DFT results

crystal; space group; functional; bulk modulus B0 [GPa]
Pd2Tc; Immm; r2SCAN; 190
CuGd2KS4; Cmcm; r2SCAN; 56
D88 Zr5Si3; -; PBEsol; 137
V2ScO6; P1; r2SCAN+U; 87
tetradymite-type Hf2PTe2; R-3m; r2SCAN+rVV10; 45
Sc3MoO6; R-3; r2SCAN+U; 185
Zr4BN3; Cmmm; r2SCAN; 234
HfTi3As2; I4mm; r2SCAN; 148
β-Mn2V2O7; C2/m; r2SCAN+U; 100
Ga2BiSb; I-42d; r2SCAN; 47
NbMgN2; P6_3/mmc; r2SCAN; 229
AlNb4C3 MAX phase; -; PBEsol; 230